First-principles data

formula	symmetry	case	method	remark	ΔE_f [eV/atom]	measured
Sr3Ca2Al5Sn	P-6m2	-	DFT (PBEsol)	-	-0.35	-
Ca2LaYIr2Zn2	C2	-	SevenNet-l3i5 (machine-learned potential)	-	-0.51	-
Y5SiSe5	C2/m	-	OFR2	doubtful: it includes the strain energy of another functional's geometry	-1.86	-
Y2Ni6AlTl3	C2/m	-	r2SCAN meta-GGA	-	-0.16	-
PbTiO3	C2/m	-	SevenNet-0 (machine-learned potential)	-	-2.32	PbTiO3 (P4mm): formation enthalpy -1195 kJ/mol (298 K)
CaPdO3	Cmcm	-	MACE-MPA-0 (machine-learned potential)	-	-1.62	-
Mo4W5Ir3Pt3Al9	P1	-	DFT (PBEsol)	-	-0.18	-
In8Te2Se3S3	Cm	free-standing 2D crystal, 1-layer	rVV10	-	-0.39	-
Zr2B	C2/m	-	DFT (PBEsol)	-	-0.48	-
Li2Pb2S3	C2/m	-	PET-MAD-S 1.6 (machine-learned potential)	-	-1.04	-
B2PSb	R3m	-	DFT-LDA	doubtful: it includes the strain energy of another functional's geometry	0.11	-
Ti7Ni3	P63mc	-	r²SCAN+rVV10	-	-0.20	-
Sr6SeTe5	C2/m	-	r²SCAN+SOC	doubtful: it includes the strain energy of another functional's geometry	-2.08	-
CaRu2GeAs	I4mm	-	SevenNet-l3i5 (machine-learned potential)	-	-0.61	-
BaZnTiSe4	P4/nbm	-	DFT-LDA	doubtful: it includes the strain energy of another functional's geometry	-1.26	-
GdBiSO2	Cm	-	rMS-RPBEl	doubtful: it includes the strain energy of another functional's geometry	-1.65	-
ZrRuAl	Cmcm	-	PET-MAD-S 1.6 (machine-learned potential)	-	-0.68	-
Cd3Zn2Se2Te3	R3m	-	r2SCAN meta-GGA	-	-0.64	-
Cd4SeS3	Amm2	-	BLYP	doubtful: it includes the strain energy of another functional's geometry	-0.66	-
Ir3Cu2	R-3m	-	MACE-MPA-0 (machine-learned potential)	-	0.08	-
Ta3Al	Cmcm	-	SevenNet-l3i5 (machine-learned potential)	-	-0.12	Ta3Al (phase not stated): formation enthalpy -37.2 kJ/mol (298 K, Knudsen effusion mass spectrometry)
Sc8AsPS4	Amm2	-	MACE-MPA-0 (machine-learned potential)	-	-1.52	-
In4GaAs5	I-4m2	-	BEEF-vdW	doubtful: it includes the strain energy of another functional's geometry	-0.22	-
MgCdO2	Pmmn	-	rVV10	doubtful: it includes the strain energy of another functional's geometry	-1.99	-
Ti10B5CSi4	Pm	-	HSE06 hybrid DFT	doubtful: it includes the strain energy of another functional's geometry	-0.61	-
CdHg4Te5	I-4	-	PBEsol+D3	-	-0.12	-
Ta2Re2W3	Cm	-	BEEF-vdW	doubtful: it includes the strain energy of another functional's geometry	-0.12	-
W2Nb2VCr3C6	Pm	-	MACE-MPA-0 (machine-learned potential)	-	-0.22	-
Fe3Co2	P4/mmm	-	GAM	doubtful: it includes the strain energy of another functional's geometry	-0.08	-
Si8Ge5CSn2	Pm	-	SCAN+rVV10	doubtful: it includes the strain energy of another functional's geometry	0.24	-
Sc4C3	I-43d	-	r²SCAN-L	doubtful: it includes the strain energy of another functional's geometry	-0.66	-
Ga8P6AsSb	Amm2	-	HSE06 hybrid DFT	-	-0.44	-